Calculated properties

Formula & Case & Method & Cr partial atomic charge (IAO) [e] & IAO charge of oxalate [e] & IAO charge q(O$_{oxo}$), mean per ligand [e] & IAO fragment charge of coordinated H2O [e] & Charge of the most positive hydrogen atom in the intrinsic atomic orbital basis [e] \\
\hline
[CrO$_{2}$(C$_{2}$O$_{4}$)(H$_{2}$O)] species in an aqueous medium & distorted trigonal bipyramidal, singlet, ligand bound by 2 carboxyl O; ligand, in any protonation state: oxalate & ωB97M-V/SMD//B3LYP-D4 with no outer waters & 1.48 & -1.07 & -0.33 & 0.25 & 0.460 \\